{"compound": "chlorinated m-HfO2(-111) with 2.3 singly coordinated and 6.9 bridging Cl per nm²", "system": "recoil ejection of Cl from the surface, recoil of the topmost Cl atom (1 Cl-Hf bond to the surface) at 50° to the outward normal, random open azimuth, 1.31 nm² supercell at 0 K", "method": "RPBE on r2SCAN geometries", "remark": "not checked against measurements", "ΔE for removal of neutral Cl to infinity (all atoms frozen) [eV]": 4.73}
{"compound": "Si(110), with one H on each top Si atom", "system": "recoil ejection of H from the surface, kick 50° from the outward normal at a random open azimuth to the H atom, which has 1 H-Si bond to the surface and is outermost, 1.25 nm² cell at 0 K", "method": "HSE06 on r2SCAN geometries", "remark": "the same calculation in r2SCAN missed its lab check on differences between elements' cohesive energies", "ΔE for removal of neutral H to infinity (all atoms frozen) [eV]": 3.48}
{"compound": "initially bare Mo(110), then modified (added F: 21.5 per nm²)", "system": "recoil ejection of F from the surface, kick along the outward normal to the F atom, which has 1 F-Mo bond to the surface and is outermost, 0.84 nm² cell at 0 K", "method": "DFT-r2SCAN", "remark": "this method missed its lab check on differences between elements' cohesive energies", "ΔE for removal of neutral F to infinity (all atoms frozen) [eV]": 5.26}
{"compound": "(111) surface of copper, initially bare, with 6.1 nitrogen atoms added per square nanometer", "system": "recoil ejection of CuN from the surface, kick along the outward normal to the group CuN as a whole with ligands that it shared with its neighbours, which has 5 Cu-Cu, 1 Cu-N and 3 N-Cu bonds to the surface and whose Cu is outermost, 0.66 nm² cell at 0 K", "method": "PBEsol on r2SCAN geometries", "remark": "the same calculation in r2SCAN missed its lab check on differences between elements' cohesive energies", "frozen-fragment dissociation energy for loss of neutral CuN [eV]": 7.80}
{"compound": "slab of Si0.5Ge0.5(100)-(2×1) with one H at each end of every surface dimer", "system": "recoil ejection of H from the surface, recoil of the topmost H atom (1 H-Ge bond to the surface) at 25° to the outward normal, random open azimuth, 1.22 nm² supercell at 0 K", "method": "DFT-r2SCAN", "remark": "not checked against measurements", "ΔE for removal of neutral H to infinity (all atoms frozen) [eV]": 3.17}
{"compound": "a-InGaZnO4 with OH (reconstructed), OH → Br at 6.9 nm⁻²", "system": "recoil ejection of InBr from the surface, InBr kicked as a whole normal to and out of the surface, 3 In-O and 2 In-Br bonds to the surface, In lying 1.83 Å below the top atom, 1.16 nm² lateral cell, 0 K", "method": "r2SCAN+rVV10 on r2SCAN geometries", "remark": "not checked against measurements; a learned potential made the glass", "frozen-fragment dissociation energy for loss of neutral InBr [eV]": 7.03}
{"compound": "reconstructed OH-terminated amorphous Al2O3 after addition of HF at 5.4 per nm²", "system": "recoil ejection of AlF2 from the surface, AlF2 kicked as a whole normal to and out of the surface, 2 Al-O and 1 Al-F bonds to the surface, Al lying 1.29 Å below the top atom, 1.11 nm² lateral cell, 0 K", "method": "DFT-r2SCAN", "remark": "not checked against measurements; a learned potential made the glass", "frozen-fragment dissociation energy for loss of neutral AlF2 [eV]": 9.59}